DFT results

Pd substituting for Sn in Sn2TiO4 (space group P42/mbc) (1 in 8) was studied in MACE-MPA-0 (machine-learned potential), where its energy of substitution equals 2.07 eV. Within AM05, Pb substituting for As in Y5As3 (space group P-31m) (1 in 18) (remark: doubtful: it includes the strain energy of another functional's geometry) is found to have an energy of substitution of 1.94 eV. A substitutional S impurity at the O site (S_O) (next to 4 Lu) in Lu2Ir2O7 pyrochlore (1 in every 28 substituted) was studied in GAM, where its energy of substitution equals 5.11 eV. Within DFT-LDA, Na substituting for Rb in Rb2HfF6 (space group P-3m1) (1 in 6) (remark: doubtful: it includes the strain energy of another functional's geometry) is found to have an energy of substitution of 0.88 eV. Cr substituting for Rh in CsCl-type RhIn (space group Pm-3m) (1 in 16) was studied in DFT (PBEsol), where its energy of substitution equals 1.77 eV. Within r2SCAN+rVV10, a substitutional vanadium impurity at the W site in ω-WB2 (1 in every 16 substituted) is found to have an energy of substitution of -1.38 eV. Within HSE06+D3(BJ), a substitutional P impurity at the Te site (P_Te) (site 4 of 4) in Ga8Te4SeS3 (space group Pm, No. 6) (1 in every 8 substituted) (remark: doubtful: it includes the strain energy of another functional's geometry) is found to have an energy of substitution of 1.24 eV. Within DFT-LDA, a substitutional Au impurity at the Hg site (Au_Hg) in BaHg2 (space group Imma, No. 74) (1 in every 16 substituted) (remark: doubtful: it includes the strain energy of another functional's geometry) is found to have an energy of substitution of -0.48 eV.